When SnTa3S6 (space group P63/mcm) is calculated with r2SCAN+rVV10, the formation enthalpy is -1.1 eV per atom.

We ran optB86b-vdW on CaSb4Te7 (space group P-3m1) and found that its formation enthalpy is -0.4 eV per atom.

When BaAu2O4 (space group I41/a) is calculated with r2SCAN+U, the equilibrium crystal shape (ECS) elongation is 1.16, the flatness of the equilibrium crystal shape is 1, the weighted surface energy of the Wulff shape is 1.18 J m-2, the E_form (5 nm NP) is -1.158 eV per atom, the sphericity of the Wulff shape is 0.94 and the area fraction of {001} facets in the Wulff shape is 6.6 %.

When the (10-10) face of Mg2Mn3O8 (space group P63mc) is calculated with DFT-r2SCAN, the ionisation energy is 6.7 eV.

When Co2Ir (space group Cm) is calculated with DFT-r2SCAN, the density ρ is 14.09 g/cc, the signed distance to the hull of all other phases (positive above) is 22 meV atom⁻¹, the cohesive energy is 5.50 eV per atom and the density of states at the Fermi level is 0.78 per eV per atom.

When the (20-3) face of N6SO2 (space group C2/c) is calculated with r2SCAN+rVV10, the surface formation energy is 0.1 J m-2.

We ran HSEsol on Cd24Be5SnSe30 (space group C2) and found that its formation enthalpy is -0.7 eV per atom.

We ran DFT-r2SCAN on the (1-20) face of Mg6Ni (space group P-1) (NM calculation) and found that its surface formation energy is 0.8 J m-2.

When the (10-10) face of AcMg3Zn2 (space group P6/mmm) is calculated with DFT-r2SCAN (remark: on the AcMg side of (10−10), next to Ac and Mg), the CH4 dissociated-state energy with the fragments next to each other (r2SCAN meta-GGA) is -0.51 eV.

When the (11-3) surface of Ca2CrWO6 (space group P21/c) is calculated with DFT-r2SCAN, the surface formation energy is 1.3 J m-2.

When Ti2VO5 (space group Cmcm) is calculated with r2SCAN+U, the maximum atomic magnetic moment μ_max is 1.79 μ_B, the saturation magnetic polarisation Js is 0.01 T, the spin polarization ratio at the Fermi energy (absolute value) is 19 % and the magnetic energy difference ΔE = E_other − EFM (lowest-energy other order) is -35 meV per magnetic atom.

When Ta6W3Re (space group P21/m) is calculated with DFT-r2SCAN, the G is 75 GPa and the Young's modulus of elasticity is 206 GPa.

We ran DFT-r2SCAN on BaNi5Ge3 (space group Cmcm) and found that its average energy of a set of vacancies is 1.43 eV.

When the (001) surface of La2Pd5Cu5 (space group Pmmm) is calculated with DFT-r2SCAN, the surface formation energy is 1.5 J m-2.

We ran r2SCAN, against HSE06's band edges on a C interstitial defect (C_i) in monoclinic La2Ti2O7 and found that its donor energy level below the bottom of the conduction band is 1.11 eV, its acceptor ionisation energy (EA − EV) is 3.37 eV and its trap depth of the deepest defect level, relative to the nearest band edge is 1.11 eV.

We ran DFT-r2SCAN on the (010) surface of La3InTe2 (space group Immm) and found that its surface formation energy is 0.6 J m-2.

We ran r2SCAN+rVV10 on the (001) face of Nb5Si2As (space group I4/mcm) and found that its WF is 4.2 eV.

We ran r2SCAN+rVV10 on Nd6Ge3Se14 (space group P3) (remark: 4f levels left out) and found that its calculated electronic band gap is 1.3 eV.

We ran DFT-r2SCAN on WBe8Ge7As16 (space group I-4) (remark: the magnetic order is undecided) and found that its magnetic moment per atom is 0.1 μ_B/atom.

We ran r2SCAN+rVV10 on In2Se5 (space group Cc) and found that its average volume per atom is 28 Å³/atom.

We ran r2SCAN+rVV10 on BiCrSb14Te24 (space group Cm) and found that its maximum atomic magnetic moment μ_max is 3.19 μ_B, its saturation magnetic polarisation Js is 0.03 T and its magnetic energy difference ΔE = E_other − EFM (lowest-energy other order) is 2 meV per magnetic atom.

We ran DFT-r2SCAN on CuMgInTe3 (space group C2221) (element: In) and found that its average screening-induced shift of the indium 3d5/2 level is 0.57 eV.

We ran DFT-r2SCAN on Mn3Ga4 (space group C2/m) and found that its bulk modulus B is 78 GPa.

We ran GW (G0W0 from r2SCAN) on scheelite-type ThGeO4 (start: r²SCAN) and found that its calculated electronic band gap is 7.1 eV.